Simulation summary

1. alpha-germanium: LDA (remark: doubtful) density of states within about 0.2 eV of the Fermi energy 0.024 states/eV per atom
2. cubic perovskite potassium tantalate, -3% strain applied along the [001] axis: PBEsol strain energy per atom 17.57 meV/atom, uniaxial tensile stress (negative in compression) -15.15 GPa